Simulation summary

Compound; Theory; E_rel (start = 0) [eV]
Si: silicon with 2 B, 1 F and 1 H added, and 1 Si removed, in charge state −1, structure e5d2c8; PBEsol; -0.93
SiO2: α-quartz with 1 B and 2 N added, and 1 O and 1 Si removed, structure e52550; PBEsol; -1.61
HfO2: polar orthorhombic HfO2 with 1 C and 1 La added, and 1 Hf and 2 O removed, in charge state +1, structure 6b44ff; r2SCAN meta-GGA; -0.87